Computed values

Task: estimate the DFT (r2SCAN) result for Zr6Ga3Si (Amm2).
Answer: max. atomic moment 0.40 μ_B, magnetic polarization J 0.00 T, Fermi-level spin polarization magnitude 0.00 % and energy change from FM to the most stable non-FM ordering -11 meV per magnetic atom

Task: estimate the r²SCAN+rVV10 result for KLa4Ti12Bi18 (Fmm2) (remark: the magnetic order is undecided).
Answer: max. atomic moment 0.08 μ_B, magnetic polarization J 0.01 T and Fermi-level spin polarization magnitude 2 %

Task: estimate the DFT (r2SCAN) result for Sr3VO5 (P4/ncc) (remark: the magnetic order is undecided).
Answer: max. atomic moment 0.71 μ_B, magnetic polarization J 0.08 T and energy change from FM to the most stable non-FM ordering 0.0 meV per magnetic atom

Task: estimate the DFT (r2SCAN) result for MnRhPdIn (P21/m).
Answer: max. atomic moment 4.13 μ_B, magnetic polarization J 0.00 T, Fermi-level spin polarization magnitude 0.00 % and energy change from FM to the most stable non-FM ordering -24 meV per magnetic atom

Task: estimate the DFT (r2SCAN) result for Zr16Co4As17 (P-3m1) (remark: the magnetic order is undecided).
Answer: max. atomic moment 0.67 μ_B, magnetic polarization J 0.00 T, Fermi-level spin polarization magnitude 0.00 % and energy change from FM to the most stable non-FM ordering -1 meV per magnetic atom

Q: What does r²SCAN+U+rVV10 give for CoO2 (P-3c1)?
A: The max. atomic moment is 1.04 μ_B, the magnetic polarization J is 0.00 T and the energy change from FM to the most stable non-FM ordering is -17 meV per magnetic atom.

Q: What does DFT (r2SCAN) give for NiPd2 (P-3m1)?
A: The max. atomic moment is 1.16 μ_B, the magnetic polarization J is 0.00 T, the Fermi-level spin polarization magnitude is 0.00 % and the energy change from FM to the most stable non-FM ordering is -19 meV per magnetic atom.

Q: What does r²SCAN+U+rVV10 give for PbMoSbO4 (P4_2/m)?
A: The max. atomic moment is 1.69 μ_B, the magnetic polarization J is 0.00 T and the energy change from FM to the most stable non-FM ordering is -84 meV per magnetic atom.

Q: What does DFT (r2SCAN) give for Sc15CmO24 (R-3) (remark: the magnetic order is undecided)?
A: The max. atomic moment is 6.30 μ_B, the magnetic polarization J is 0.17 T and the energy change from FM to the most stable non-FM ordering is 0.0 meV per magnetic atom.

Q: What does r²SCAN+U give for Na3CuF6 (Ia-3) (remark: the magnetic order is undecided)?
A: The max. atomic moment is 1.23 μ_B, the magnetic polarization J is 0.09 T and the energy change from FM to the most stable non-FM ordering is 0.0 meV per magnetic atom.

Q: What does DFT (r2SCAN) give for Ba2YTcO6 (Fm-3m)?
A: The max. atomic moment is 1.13 μ_B, the magnetic polarization J is 0.16 T, the Fermi-level spin polarization magnitude is 100 % and the energy change from FM to the most stable non-FM ordering is 16 meV per magnetic atom.

Q: What does DFT (r2SCAN) give for KIr2O4 (Pmmn) (remark: the magnetic order is undecided)?
A: The max. atomic moment is 0.25 μ_B, the magnetic polarization J is 0.06 T, the Fermi-level spin polarization magnitude is 38 % and the energy change from FM to the most stable non-FM ordering is 0.0 meV per magnetic atom.

Q: What does r²SCAN+U+rVV10 give for K4Co7O14 (R3)?
A: The max. atomic moment is 1.05 μ_B, the magnetic polarization J is 0.00 T and the energy change from FM to the most stable non-FM ordering is -7 meV per magnetic atom.

Q: What does DFT (r2SCAN) give for FeCo2B (Pnma)?
A: The max. atomic moment is 2.79 μ_B, the magnetic polarization J is 1.70 T and the Fermi-level spin polarization magnitude is 55 %.

Task: estimate the DFT (r2SCAN) result for Sr4Ru2TaWO12 (P-1).
Answer: max. atomic moment 0.49 μ_B, magnetic polarization J 0.05 T, Fermi-level spin polarization magnitude 99 % and energy change from FM to the most stable non-FM ordering 22.3 meV per magnetic atom

Task: estimate the DFT (r2SCAN) result for Ca2Zr3Ge4 (P4_12_12) (remark: the magnetic order is undecided).
Answer: max. atomic moment 0.07 μ_B, magnetic polarization J 0.02 T, Fermi-level spin polarization magnitude 1 % and energy change from FM to the most stable non-FM ordering 0.6 meV per magnetic atom

Task: estimate the DFT (r2SCAN) result for V3ON3 (I-4).
Answer: max. atomic moment 0.81 μ_B, magnetic polarization J 0.00 T and Fermi-level spin polarization magnitude 0.00 %

Task: estimate the r²SCAN+U+rVV10 result for Al7Cr3Te14 (P-3) (remark: the magnetic order is undecided).
Answer: max. atomic moment 3.67 μ_B, magnetic polarization J 0.18 T, Fermi-level spin polarization magnitude 100 % and energy change from FM to the most stable non-FM ordering 0.0 meV per magnetic atom

Q: What does DFT (r2SCAN) give for Ca47Sc2Al17 (P1)?
A: The max. atomic moment is 0.88 μ_B, the magnetic polarization J is 0.00 T, the Fermi-level spin polarization magnitude is 0.00 % and the energy change from FM to the most stable non-FM ordering is -17 meV per magnetic atom.

Task: estimate the r²SCAN+U result for BaFe(SO4)2 (P-1) (remark: the magnetic order is undecided).
Answer: max. atomic moment 3.49 μ_B, magnetic polarization J 0.00 T and energy change from FM to the most stable non-FM ordering 0.0 meV per magnetic atom

Q: What does DFT (r2SCAN) give for Zr5AgHg2 (I4/mcm)?
A: The max. atomic moment is 0.56 μ_B, the magnetic polarization J is 0.27 T, the Fermi-level spin polarization magnitude is 5 % and the energy change from FM to the most stable non-FM ordering is 5 meV per magnetic atom.

Task: estimate the DFT (r2SCAN) result for Sr9Ru16O48(O2)2 (P-1).
Answer: max. atomic moment 1.41 μ_B, magnetic polarization J 0.00 T and energy change from FM to the most stable non-FM ordering -203 meV per magnetic atom

Q: What does DFT (r2SCAN) give for Cr8MnNi3 (C2/m)?
A: The max. atomic moment is 3.55 μ_B, the magnetic polarization J is 0.39 T and the Fermi-level spin polarization magnitude is 15 %.

Q: What does r²SCAN+rVV10 give for CoS (F-43m)?
A: The max. atomic moment is 2.11 μ_B, the magnetic polarization J is 0.00 T and the energy change from FM to the most stable non-FM ordering is -204 meV per magnetic atom.

Q: What does r²SCAN+U+rVV10 give for Cr5Si2O12 (P-1)?
A: The max. atomic moment is 2.44 μ_B, the magnetic polarization J is 0.00 T and the energy change from FM to the most stable non-FM ordering is -27 meV per magnetic atom.

Task: estimate the hybrid DFT (HSE06) result for Mo2O3 (Pbcn).
Answer: max. atomic moment 0.94 μ_B and magnetic polarization J 0.00 T

Q: What does DFT (r2SCAN) give for GdZr6ReO16 (I422)?
A: The max. atomic moment is 6.88 μ_B, the magnetic polarization J is 0.00 T and the energy change from FM to the most stable non-FM ordering is -0.9 meV per magnetic atom.

Task: estimate the DFT (r2SCAN) result for GdSn2TaV8O28 (P-1) (remark: the magnetic order is undecided).
Answer: max. atomic moment 6.85 μ_B, magnetic polarization J 0.12 T and energy change from FM to the most stable non-FM ordering 0.0 meV per magnetic atom

Task: estimate the DFT (r2SCAN) result for TiMnSi4 (F222).
Answer: max. atomic moment 1.83 μ_B, magnetic polarization J 0.00 T, Fermi-level spin polarization magnitude 0.00 % and energy change from FM to the most stable non-FM ordering -9 meV per magnetic atom

Q: What does DFT (r2SCAN) give for InTa4S8 (R3m) (remark: the magnetic order is undecided)?
A: The max. atomic moment is 0.20 μ_B, the magnetic polarization J is 0.04 T and the energy change from FM to the most stable non-FM ordering is 0.0 meV per magnetic atom.

Task: estimate the DFT (r2SCAN) result for GdZr2N3 (P-3m1).
Answer: max. atomic moment 6.90 μ_B, magnetic polarization J 0.00 T, Fermi-level spin polarization magnitude 0.00 % and energy change from FM to the most stable non-FM ordering -4 meV per magnetic atom

Task: estimate the DFT (r2SCAN) result for Sc7Fe6Ga (R-3).
Answer: max. atomic moment 2.64 μ_B, magnetic polarization J 0.47 T, Fermi-level spin polarization magnitude 23 % and energy change from FM to the most stable non-FM ordering 16 meV per magnetic atom